First-principles data

r²SCAN gives InGaNSb [#156] a density of states within about 0.2 eV of the Fermi level of 0.180 states/eV per atom.

LAK predicts that intermetallic CoTi [#221] has a density of states within about 0.2 eV of the Fermi level of 0.497 states/eV per atom, a mean Fermi velocity of 4.359 10⁵ m/s, a spin polarisation near the Fermi level of 69.99 % and a largest spin moment on one atom of 1.666 μB.